DFT results

ScInSb2Se2Te4 in #6 by r2SCAN+D3(BJ) -> avg. NN distance at the Sc site (5 neighbors) 2.818 angstrom